Calculated properties

Q: What does RPBE//rev-vdW-DF2 give for the bond-breaking step MoO2Br2* → MoO2Br* + Br* on boron-precovered molybdenum (321), 16.2 B nm⁻² (supercell area of 1.11 nm²) (remark: the search may have missed a lower arrangement of the layer)?
A: The ETS − E(gas-phase reactant) is -1.17 eV.

Task: estimate the optB88-vdW//rev-vdW-DF2 result for the dissociation of adsorbed HCHO into adsorbed CH2 and O on CH2CHCH2-precovered Rh(111) (3.0 CH2CHCH2 per nm²) (supercell area of 1.01 nm²) (remark: the same calculation in rev-vdW-DF2 missed its lab check on clean surfaces' barriers; any barrier to entering the layer is left out).
Answer: ETS − E(gas-phase reactant) -0.01 eV